Simulation summary

Formula	Symmetry	System	Method	Remark	Result
CoZrGe	Pnma	(101) surface plane	DFT (r2SCAN)	on (101), with the saddle 0.42 eV below the gas	r2SCAN H$_{2}$O(g) dissociative chemisorption barrier 0.00 eV
Pt$_{3}$Ge	I4/mcm	(101) surface plane	DFT (r2SCAN)	on (101), nearest to Ge and Pt	r2SCAN H$_{2}$O(g) dissociative chemisorption barrier 0.34 eV; activation barrier E$_{a}$ for H$_{2}$O(ads) dissociation calculated with the r2SCAN functional 0.76 eV; H$_{2}$O dissociation TS energy (r2SCAN) 0.34 eV; r²SCAN co-adsorption energy of adjacent H$_{2}$O fragments -0.37 eV
Ta2Nb3C4	C2/m	(31-2) surface	DFT (r2SCAN)	on (31−2), with the saddle 0.20 eV below the gas	r2SCAN H$_{2}$O(g) dissociative chemisorption barrier 0.00 eV
Al$_{3}$Ru$_{4}$B$_{2}$	P4/mmm	(110) surface plane	DFT (r2SCAN)	on (110), with the saddle 0.30 eV below the gas	r2SCAN H$_{2}$O(g) dissociative chemisorption barrier 0.00 eV
ordered Hf$_{0.25}$Zr$_{0.75}$	P6$_{3}$/mmc	(0001) surface plane	DFT (r2SCAN)	on (0001), with the saddle 0.72 eV below the gas	r2SCAN H$_{2}$O(g) dissociative chemisorption barrier 0.00 eV
antiperovskite AlTi$_{3}$N	-	(100) surface plane	DFT (r2SCAN)	on the TiAl side of (100), with the saddle 0.31 eV below the gas	r2SCAN H$_{2}$O(g) dissociative chemisorption barrier 0.00 eV
FeZr$_{5}$Sb$_{3}$	P6$_{3}$/mcm	(10$\bar{1}$0) surface plane	DFT (r2SCAN)	on (10−10), with the saddle 0.46 eV below the gas	r2SCAN H$_{2}$O(g) dissociative chemisorption barrier 0.00 eV
In$_{3}$Au$_{2}$Gd$_{3}$	P$\bar{6}$2m	(11$\bar{2}$1) surface plane	DFT (r2SCAN)	on the In side of (11−21), with the saddle 0.53 eV below the gas	r2SCAN H$_{2}$O(g) dissociative chemisorption barrier 0.00 eV
RuBaB	P4/nmm	(001) surface plane	DFT (r2SCAN)	on (001), with the saddle 0.25 eV below the gas	r2SCAN H$_{2}$O(g) dissociative chemisorption barrier 0.00 eV
HfZrC2	P4/mmm	(110) surface	DFT (r2SCAN)	on (110), with the saddle 0.43 eV below the gas	r2SCAN H$_{2}$O(g) dissociative chemisorption barrier 0.00 eV
SrIn	Fdd2	(010) surface	DFT (r2SCAN)	on (010), with the saddle 0.65 eV below the gas	r2SCAN H$_{2}$O(g) dissociative chemisorption barrier 0.00 eV
SnTa$_{8}$	R$\bar{3}$	(10$\bar{1}$0) surface plane	DFT (r2SCAN)	on (10−10), with the saddle 0.68 eV below the gas	r2SCAN H$_{2}$O(g) dissociative chemisorption barrier 0.00 eV